Computed values

CoPd2 (I4/mmm) | GGA-PBEsol | volume per atom 13.3 Å3/atom
VH4 (Cccm) | SCAN+rVV10 | volume per atom 5.4 Å3/atom
SnGe2SiSe8 (P-4), +1% (100) biaxial strain | GGA-PBEsol | E(ε) − E(0) 0.716 meV/atom | mean in-plane normal stress in the tension-positive convention 0.449 GPa
AuTaBr6 (R-3) | HSE | calculated energy band gap 1.65 eV
Eu3ScPt4 (P4/mmm) | r²SCAN | formation enthalpy -1.07 eV atom⁻¹
Ta3W (Immm), applied [100]–[010] shear of +1.8% | EAM (force field) | E(ε) − E(0) 1.763 meV/atom | tangential stress 1.806 GPa
Cu2SnTe3 (Cmc2_1), -1% (001) biaxial strain | HSE (remark: doubtful) | calculated energy band gap 0.24 eV
ordered GaAs0.4Sb0.6 (R3m), (0001) in-plane biaxial strain of +1.5%, no out-of-plane cell relaxation | r²SCAN | calculated energy band gap 0.00 eV
Rb2SrZn2S4 (C2/m) | DFT-LDA | calculated energy band gap 2.15 eV
Sb2Ga2SSe5 (Cm) | HSE06+D3 | volume per atom 24.5 Å3/atom
Mn2Co3Ge (P-3m1) | GGA-PBEsol | density of states N(E) averaged over approximately E_F ± 0.2 eV 0.347 states/eV per atom | spin polarisation near the Fermi level 99.80 % | maximum atom-resolved spin moment 2.905 μB
CaLi (Pm-3m) | r²SCAN | volume per atom 32.1 Å3/atom
Sr2ZnPBi (P2_1/m) | GGA-PBEsol | G_H 19.34 GPa | isotropic Young's modulus in the Voigt–Reuss–Hill (VRH) scheme 48.84 GPa | polycrystalline Poisson's ratio ν (Hill average) 0.263 | longitudinal wave speed c_L in a polycrystal 3.358 km s⁻¹ | transverse acoustic velocity v_T in polycrystalline form 1.905 km s⁻¹
Ta7In (Cmmm), external pressure of 3 GPa | r²SCAN | volume per atom 18.2 Å3/atom
RuGe3O8 (Immm) | r²SCAN | calculated energy band gap 0.82 eV
W3FeS4 (P-1) | HSE12s | total magnetic moment per atom 0.50 μB/atom